Simulation summary

We ran harmonic transition-state theory on RPBE//rev-vdW-DF2 on the reaction CH3CH2OH* → CH3CHOH* + H* on Mo(110) precovered with 2.7 CH2CHCH2 per nm² (1.12 nm² cell) (remark: any barrier to entering the layer is left out) and found that its log10 of the reaction probability per collision from the gas (300 °C, if the layer doesn't block it) is -12.5.
When the bond-breaking step (CH3)2NNH2* → N(CH3)2* + NH2* on Rh(111) with a pre-adsorbed (EtCp) layer of 1.9 nm⁻² (1.57 nm² cell) is calculated with harmonic transition-state theory on optB88-vdW//rev-vdW-DF2 (remark: the same calculation in rev-vdW-DF2 missed its lab check on clean surfaces' barriers; any barrier to entering the layer is left out; may be too fast, as any rise to the separated fragments isn't counted), the log10 of the reaction probability per collision from the gas (300 °C, if the layer doesn't block it) is 0.0.
When the loss of one H atom from adsorbed BH<sub>3</sub> to the Ru(0001) surface, leaving BH<sub>2</sub>* and H*, at a chlorine precoverage of 6.9 atoms per nm² (1.02 nm² surface supercell) is calculated with harmonic transition-state theory on optB88-vdW//rev-vdW-DF2 (remark: the same calculation in rev-vdW-DF2 missed its lab check on clean surfaces' barriers; the saddle has no imaginary mode on a rigid slab; any barrier to entering the layer is left out; the saddle is mainly another motion than the bond's breaking), the log10 of the reaction probability per collision from the gas (300 °C, if the layer doesn't block it) is 0.0.
We ran harmonic transition-state theory on optB88-vdW//rev-vdW-DF2 on HCOOH(ads) → CHOH(ads) + O(ads) on Ir(211) with 1.6 nm⁻² of preadsorbed hexafluoroacetylacetonate (1.82 nm² cell, hfac: hexafluoroacetylacetonate) (remark: the same calculation in rev-vdW-DF2 missed its lab check on clean surfaces' barriers; any barrier to entering the layer is left out) and found that its log10 of the reaction probability per collision from the gas (300 °C, if the layer doesn't block it) is -0.5.